Calculated properties

BrCl3CuGa (P1) was studied in r2SCAN+rVV10, where its highest phonon frequency equals 378 cm-1, its highest longitudinal phonon frequency at gamma equals 378 cm-1, its mean phonon frequency equals 160 cm-1, its Debye temperature of the mean phonon frequency equals 307 K, its widest phonon gap equals 64 cm-1 and its zero point energy equals 29.8 meV/atom.

ErO6RhSr3 (R-3c) was studied in DFT-r2SCAN, where its highest phonon frequency equals 604 cm-1, its highest longitudinal phonon frequency at gamma equals 604 cm-1, its mean phonon frequency equals 291 cm-1, its Debye temperature of the mean phonon frequency equals 558 K, its widest phonon gap equals 19 cm-1 and its zero point energy equals 54.1 meV/atom.

CoNiO6Y2 (P2_1/c) was studied in r2SCAN+U, where its highest phonon frequency equals 659 cm-1, its highest longitudinal phonon frequency at gamma equals 659 cm-1, its mean phonon frequency equals 351 cm-1, its Debye temperature of the mean phonon frequency equals 674 K, its widest phonon gap equals 0 cm-1 and its zero point energy equals 65.3 meV/atom.

double perovskite Ca2NbO6Sc was studied in DFT-r2SCAN, where its highest phonon frequency equals 793 cm-1, its mean phonon frequency equals 339 cm-1, its Debye temperature of the mean phonon frequency equals 651 K, its widest phonon gap equals 158 cm-1, its zero point energy equals 63.1 meV/atom and its isochoric specific heat at 298 K equals 0.625 J/(g K).

Ni2SnTi2 (P4_2/mnm) was studied in DFT-r2SCAN, where its highest phonon frequency equals 281 cm-1, its mean phonon frequency equals 183 cm-1, its Debye temperature of the mean phonon frequency equals 352 K, its widest phonon gap equals 0 cm-1, its zero point energy equals 34.1 meV/atom and its isochoric specific heat at 298 K equals 0.351 J/(g K).

Ca2Na3O6Ta (Fddd) was studied in DFT-r2SCAN, where its highest phonon frequency equals 687 cm-1, its mean phonon frequency equals 314 cm-1, its Debye temperature of the mean phonon frequency equals 603 K, its widest phonon gap equals 40 cm-1, its zero point energy equals 58.4 meV/atom and its isochoric specific heat at 298 K equals 0.571 J/(g K).

Within DFT-r2SCAN, beta-barium borate is found to have a highest phonon frequency of 1557 cm-1, a mean phonon frequency of 561 cm-1, a Debye temperature of the mean phonon frequency of 1075 K, a widest phonon gap of 169 cm-1, a zero point energy of 104.2 meV/atom and an isochoric specific heat at 298 K of 0.477 J/(g K).

F6GaLiRb2 (R-3m) was studied in DFT-r2SCAN, where its highest phonon frequency equals 554 cm-1, its highest longitudinal phonon frequency at gamma equals 554 cm-1, its mean phonon frequency equals 240 cm-1, its Debye temperature of the mean phonon frequency equals 461 K, its widest phonon gap equals 26 cm-1 and its zero point energy equals 44.7 meV/atom.

Within DFT-r2SCAN, As2Ba2O8Pd (C2/m) is found to have a highest phonon frequency of 913 cm-1, a highest longitudinal phonon frequency at gamma of 909 cm-1, a mean phonon frequency of 351 cm-1, a Debye temperature of the mean phonon frequency of 673 K, a widest phonon gap of 163 cm-1 and a zero point energy of 65.3 meV/atom.

Cu2KNbS4 (Ama2) was studied in DFT-r2SCAN, where its highest phonon frequency equals 459 cm-1, its highest longitudinal phonon frequency at gamma equals 459 cm-1, its mean phonon frequency equals 196 cm-1, its Debye temperature of the mean phonon frequency equals 377 K, its widest phonon gap equals 122 cm-1 and its zero point energy equals 36.5 meV/atom.

CrGe2NaO6 pyroxene was studied in r2SCAN+U, where its highest phonon frequency equals 945 cm-1, its highest longitudinal phonon frequency at gamma equals 945 cm-1, its mean phonon frequency equals 399 cm-1, its Debye temperature of the mean phonon frequency equals 766 K, its widest phonon gap equals 152 cm-1 and its zero point energy equals 74.3 meV/atom.

Within DFT-r2SCAN, CuGaLaO5Sr (Cm) is found to have a highest phonon frequency of 725 cm-1, a highest longitudinal phonon frequency at gamma of 721 cm-1, a mean phonon frequency of 294 cm-1, a Debye temperature of the mean phonon frequency of 565 K, a widest phonon gap of 0 cm-1 and a zero point energy of 54.7 meV/atom.